We ran LDA on the (100) facet of TiTaGe<sub>2</sub>Si<sub>2</sub> (C2, No. 5) (10.6 Å thick) and found that its computed band gap is 0.00 eV. We ran MACE-MPA-0 (machine-learned potential) on ordered Zr<sub>0.5</sub>Ti<sub>0.5</sub>Te<sub>2</sub> (P2/m, No. 10) (remark: doubtful: it includes the strain energy of another functional's geometry) and found that its formation energy is -0.78 eV per atom. When the (010) facet of ordered Ga<sub>0.5</sub>Al<sub>0.5</sub>N (Cm, No. 8) (7.9 Å thick) is calculated with revPBE+D3 (remark: doubtful: it includes the strain energy of another functional's geometry), the surface energy is 2.41 J/m². When Hf<sub>2</sub>TiN<sub>3</sub> (R32, No. 155) is calculated with MS2 (remark: doubtful: it includes the strain energy of another functional's geometry), the formation energy is -1.46 eV per atom.